Computed values

* Ti5WRh4 (P4/mmm): r²SCAN Ti 3d orbital occupancy per atom 2.8, mean energy of the filled titanium 3d states measured from the Fermi level -2.56 eV, W 5d orbital occupancy per atom 5.2, mean energy of the filled tungsten 5d states measured from the Fermi level -2.03 eV, Rh 4d orbital occupancy per atom 8.3, mean energy of the filled rhodium 4d states measured from the Fermi level -3.56 eV
* ScHfAl₆ (P4/mmm): r²SCAN Sc 3d orbital occupancy per atom 2.2, mean energy of the filled scandium 3d states measured from the Fermi level -2.30 eV, Hf 5d orbital occupancy per atom 3.6, mean energy of the filled hafnium 5d states measured from the Fermi level -2.92 eV, Al 3p orbital occupancy per atom 2.1, mean energy of the filled aluminum 3p states measured from the Fermi level -4.01 eV